{"compound": "HfO2", "space_group": "Pca21", "system": "In on Hf's site, net spin 2 μB at charge +1 and 1 μB at charge 0", "method": "HSE06", "remark": "the same atoms are lower as another defect; such energies were too low in their lab check", "vertical PL energy, conduction band electron captured by the defect at q = +1 [eV]": 4.30, "E_abs for hole photoemission to the valence band from q = +1 (vertical) [eV]": 1.78}
{"compound": "4H-SiC", "system": "Al on the Si site paired with a H interstitial, quasi-cubic Si site, spin moment 1 μB in charge state -1 and 0 μB in charge state -2", "method": "r2SCAN", "remark": "one charge is never the lowest (negative U); the pair isn't bound at some charges; such energies were too low in their lab check", "vertical PL energy, conduction band electron captured by the defect at q = -1 [eV]": 0.66, "optical ionization energy (vertical) for electron detrapping from charge -2 [eV]": 1.95, "E_em for hole capture at q = -2 (vertical, if radiative) [eV]": 0.65, "E_abs for hole photoemission to the valence band from q = -1 (vertical) [eV]": 1.95}
{"compound": "α-Al2O3", "system": "Zn on the Al site, total magnetization (μB): 2 for q = +1, 1 for q = 0", "method": "HSE06", "remark": "such energies were too low in their lab check", "vertical PL energy, conduction band electron captured by the defect at q = +1 [eV]": 6.76, "E_abs for hole photoemission to the valence band from q = +1 (vertical) [eV]": 1.36}